Computed values

| compound | functional | contact coupling a of ¹³C at C1 [MHz] |
|---|---|---|
| NV⁻ in diamond (ε = (+1.5, +1.5, 0)%, [¹³C] = 2.4%) | r2SCAN with core polarisation | 138 |